Compound  Symmetry  System  Theory  Remark  Calculated energy band gap [eV]
tetragonal BeZnS2  P-4m2  external pressure of 1.5 GPa  HSE06+D3(BJ)  -  4.0
orthorhombic Fr3CsBr4I4  Amm2  -  hybrid DFT (HSE06)  -  2.5
tetragonal ZrNbGe2Sb2  P4mm  under biaxial strain of -1% in the (001) plane  DFT (PBEsol)  -  0.0
NiGeO3  R3c  -  DFT (r2SCAN)  not the ground state  1.4